formula & symmetry & functional & result \\
\hline
Ti3Nb3W2Al4 & I4/mmm, No. 139 & r²SCAN & density 7.574 g/cm³; mean distance to the nearest neighbour 2.775 Å; lattice constant a 4.689 Å; lattice constant c 17.91 Å; mean distance from Ti to its 8 nearest neighbours 2.779 Å; mean distance from Nb to its 8 nearest neighbours 2.779 Å \\
Sn2Pb2S3Se & Cm, No. 8 & GGA-PBEsol & density 6.786 g/cm³; mean distance to the nearest neighbour 2.879 Å; lattice constant a 13.77 Å; lattice constant b 4.150 Å; lattice constant c 7.193 Å; β of the conventional cell 99.96 ° \\
Ga2Al2P3N & R3m & r²SCAN & density 3.503 g/cm³; mean distance to the nearest neighbour 2.201 Å; lattice constant a 3.679 Å; lattice constant c 36.43 Å; mean distance from the N site to its 4 nearest neighbours 2.124 Å \\
ZrWIr6 & P-6m2, No. 187 & r²SCAN & density 19.84 g/cm³; mean distance to the nearest neighbour 2.718 Å; lattice constant a 5.558 Å; lattice constant c 4.468 Å; mean distance from the Zr site to its 12 nearest neighbours 2.783 Å \\